LiSr2MnH6 (R-3m)
functional: r2SCAN+rVV10
formation energy from the elements: -0.52 eV/atom

AuPH2 (R32)
functional: r2SCAN+rVV10
formation energy from the elements: -0.02 eV/atom